First-principles data

With HSE, we obtain for In3Al2Sb2As3 (space group R3m) (+2% uniaxial strain along [1-100], other dimensions held) an energy relative to the unstrained cell of 3.765 meV/atom and a uniaxial stress, positive in tension of 2.023 GPa.
With BEEF-vdW, we obtain for In4NAs2P (space group P3m1) a formation energy of 0.02 eV/atom.